Computed values

N vacancy with added O near the Al2O3/GaN(0001) interface, in the GaN, 4.1 Å away from interface 1 with Al2O3, gallium face (0001) by HISS (remark: one site in one model; shallow levels aren't counted) -> charge state with the lowest formation energy at every Fermi level in the GaN gap 1 e